{"compound": "amorphous indium-zinc oxide (2:1 In:Zn)", "system": "Zn atom (neighbours O at 2.04, 2.04, 2.07 and 2.20 Å; H at 1.72 Å; nearest metal Zn at 2.86 Å; 1.72 Å from the defect) at an O vacancy holding two H (charge +2; as one H on metal and a hydroxyl; the missing O was bonded to 2 In and 2 Zn; nearest metals In at 2.0 Å, Zn at 2.1 Å, In at 2.7 Å, Zn at 3.3 Å and Zn at 3.4 Å)", "method": "r2SCAN", "remark": "not checked against measurements; a learned potential made the glass; without the cell's charged background, about 0.2 eV higher per unit of positive charge; with the core hole its sign may differ", "initial-state contribution to the Zn 1s binding energy shift from the average over Zn atoms in the defect-free film [eV]": 0.30, "Zn 1s binding energy shift without final-state effects, relative to the same atom in the absence of the defect [eV]": 0.36}